First-principles data

| Compound | Symmetry | Case | Method | Result |
|---|---|---|---|---|
| YNi2Pb | P63/mmc | - | DFT-PBEsol | formation enthalpy -0.34 eV per atom |
| Zr3NbAl2C2 | P3m1 | on the lattice of Zr3NbIn2C2 | HSE12 | computed E_gap 0.00 eV |